Simulation summary

HSE06 hybrid DFT run on ordered CdS₀.₂₅Se₀.₂₅Te₀.₅ (space group P4̄2m), shear strain of +4.5% between the [001] and [100] directions finished: lowest optical phonon at the zone centre (negative if imaginary) = 43.06 cm⁻¹
rVV10 run on ordered Hf₃Te₀.₅Se₁.₅ (space group Amm2) finished: lowest optical phonon at the zone centre (negative if imaginary) = 64.84 cm⁻¹
r2SCAN meta-GGA run on NbTaV (space group Imma) finished: lowest optical phonon at the zone centre (negative if imaginary) = 97.63 cm⁻¹
HSE06 hybrid DFT run on CaAuGe (space group P-6m2) finished: lowest optical phonon at the zone centre (negative if imaginary) = 103.4 cm⁻¹
MACE-MPA-0 (machine-learned potential) run on Mg₆NbV₂Pb₃ (space group C2/m) finished: lowest optical phonon at the zone centre (negative if imaginary) = 46.85 cm⁻¹
r²SCAN+D3(BJ) run on TiMo₃S₄Te₄ (space group P3m1), uniaxial strain ε = +1% along [112̄0] finished: lowest optical phonon at the zone centre (negative if imaginary) = 15.92 cm⁻¹
DFT (PBEsol) run on Ga₃Al₂N₄P (space group R3m), biaxially strained by -0.5% in the (101̄0) plane finished: lowest optical phonon at the zone centre (negative if imaginary) = 62.71 cm⁻¹
r2SCAN meta-GGA run on Zn4SSeTe2 (space group Cm), +3% uniaxial strain along [010], other dimensions held finished: lowest optical phonon at the zone centre (negative if imaginary) = 51.87 cm⁻¹
PET-OMat-S (machine-learned potential) run on Pb₄SnTe₅ (space group Immm) finished: lowest optical phonon at the zone centre (negative if imaginary) = -41.88 cm⁻¹
DFT (PBEsol) run on SrTi2C2 (space group I4/mmm) finished: lowest optical phonon at the zone centre (negative if imaginary) = 31.66 cm⁻¹
DFT (PBEsol) run on BaCu₂AlS₄ (space group I4̄2m) finished: lowest optical phonon at the zone centre (negative if imaginary) = 61.39 cm⁻¹
SevenNet-l3i5 (machine-learned potential) run on Sb6GaP4As3 (space group R3m), on the lattice of In6GaP4As3 finished: lowest optical phonon at the zone centre (negative if imaginary) = -60.28 cm⁻¹
DFT (PBEsol) run on VRh (space group Cmmm), biaxially strained by +1.5% in the (100) plane finished: lowest optical phonon at the zone centre (negative if imaginary) = 137.4 cm⁻¹
rev-vdW-DF2 run on NiSi (space group Pmmn) finished: lowest optical phonon at the zone centre (negative if imaginary) = 178.7 cm⁻¹
HSE12s run on ScCu₂In (space group Fm3̄m), lattice parameters set to GdCu₂In values finished: lowest optical phonon at the zone centre (negative if imaginary) = 85.12 cm⁻¹
DFT (PBEsol) run on Cu3Au-type NbIr₃, uniaxial strain ε = +1% along [111] finished: lowest optical phonon at the zone centre (negative if imaginary) = 135.7 cm⁻¹
r2SCAN meta-GGA run on orthorhombic-II ZrO₂ finished: lowest optical phonon at the zone centre (negative if imaginary) = 112.3 cm⁻¹, mean electronic relative permittivity = 5.763, long-wavelength refractive index (mean over directions) = 2.401; vs experimental value: ZrO2 (phase not stated): electronic permittivity 4.8 (refractive index squared), refractive index 2.1 (at 633 nm)
PET-OMat-S (machine-learned potential) run on YScAu₄ (space group C2/m) finished: lowest optical phonon at the zone centre (negative if imaginary) = 62.01 cm⁻¹
PET-OMAD-S (machine-learned potential) run on ScTiSnN (space group P-3m1) finished: lowest optical phonon at the zone centre (negative if imaginary) = 62.69 cm⁻¹
DFT (PBEsol) run on BaCu4As2 (space group R-3m) finished: lowest optical phonon at the zone centre (negative if imaginary) = 53.22 cm⁻¹
HSE06 hybrid DFT run on ordered SrS₀.₅Te₀.₅ (space group P4/mmm), lattice parameters set to Ba₂STe values finished: lowest optical phonon at the zone centre (negative if imaginary) = -62.16 cm⁻¹
r2SCAN meta-GGA run on LaZrCo₂Si₂ (space group P3̄m1), biaxially strained by -2% in the (0001) plane finished: lowest optical phonon at the zone centre (negative if imaginary) = 71.72 cm⁻¹
r2SCAN meta-GGA run on Sc₂Ni₂Si (space group Immm), biaxially strained by -2.25% in the (001) plane finished: lowest optical phonon at the zone centre (negative if imaginary) = 161.2 cm⁻¹
DFT-LDA run on C40 MoSi₂ finished: lowest optical phonon at the zone centre (negative if imaginary) = 199.6 cm⁻¹